Simulation summary

Ga3Al2As4Sb [Cm] | r²SCAN | V/N 24 A^3/atom
LiLuH4 [I41/a] | PET-MAD-S 1.6 (machine-learned potential) | V/N 10 A^3/atom